Calculated properties

Q: What does PBEsol give for the band of the Ge-H stretch of GeH bonded to Ge and two Si (one mode per cell) at the reacting site before the step GeH3* → GeH* + H2(g) (at two bonded surface atoms (Ge-GeH3 and Ge-H)) on otherwise hydrogen-terminated Si(110) surface (1.3 nm² cell) (remark: not checked against measurements; rough, from few k-points)?
A: The infrared intensity (per cell, summed over both in-plane directions) is 130 km/mol.

Q: What does r²SCAN+rVV10 give for the band of the bend of OH bonded to Si (the 2nd highest in wavenumber of 3 such; one mode per cell) at the reacting site after the step O-SiH2I* + H2O → O-SiH2(OH)* + HI (earlier: SiH2I2 binds at O-H and loses I as HI) on α-cristobalite SiO2(101) with 4.9 single silanols per nm² (1.6 nm² cell) (remark: not checked against measurements; the product may have lower forms)?
A: The infrared intensity (per cell, field normal to the surface) is 25 km/mol.